revTPSS run on OsCo3Tm2 (P63/mmc) finished: enthalpy of formation = -0.25 eV per atom
r²SCAN run on GaAu5Ag (P4/mmm) finished: enthalpy of formation = -0.09 eV per atom